With DFT (PBE), we obtain for monoclinic IrPt$_3$Si$_4$ [Pm] a mean Pt-site bond distance (CN = 10) of 2.685 Å. Calculations on MoZr4N5 [Immm] with SevenNet-0 (machine-learned potential) yield a mean atomic volume of 11.9 Å³/atom. Calculations on monoclinic Pb$_2$SnO$_3$ [P2$_1$/m] ([100] axis strained uniaxially by -2.4%) with rev-vdW-DF2 yield a conduction-band effective mass of 0.30 mₑ. With PBE+D3, we obtain for tetragonal ordered Cd$_{0.5}$Hg$_{0.5}$I$_2$ [P$\bar{4}$m2] ((001)-plane biaxial strain: -0.75%) a mean atomic volume of 41.7 Å³/atom. With vdW-DF-cx, we obtain for orthorhombic AlB$_5$P$_6$ [Amm2] a DOS within ~0.4 eV of E$_F$ of 0.062 states/eV per atom. Calculations on monoclinic tin(IV) chloride [C2/c] with HSE06 hybrid DFT yield a calculated E$_g$^dir of 3.530 eV. With DFT (PBEsol), we obtain for hexagonal rhenium trioxide [P6$_3$22] ((0001) biaxial strain, ε$_∥$ = +3%, ε$_⊥$ = 0) a DOS within ~0.2 eV of E$_F$ of 0.221 states/eV per atom, a strain energy of 24.22 meV per atom and a ⟨σ$_∥$⟩ (tension positive) of 10.94 GPa. With PBE+U, we obtain for YAgV3O8 [P3m1] a magnetization M of 0.23 μB/atom.